When the dissociation of adsorbed Rh(CH₂CHCH₂)₃ into adsorbed Rh(CH₂CHCH₂)₂(CH₂CHCH) and H on H-precovered Rh(111) (5.1 H atoms per nm²) (slab cell with a surface area of 1.57 nm²) is calculated with RPBE//rev-vdW-DF2 (remark: the barrier may be far too high, as the path may not begin at the reactant's lowest pose; the barrier may be too low, as DFT didn't follow the whole path; any barrier to entering the layer is left out), the transition-state energy referenced to the vapor-phase reactant is 0.92 eV.
We ran RPBE//rev-vdW-DF2 on the reaction N2H4* → 2 NH2* on Ru(0001) precovered with 1.3 cod per nm² (1.59 nm² cell, cod: 1,5-cyclooctadiene) (remark: any barrier to entering the layer is left out) and found that its transition-state energy referenced to the vapor-phase reactant is -0.14 eV.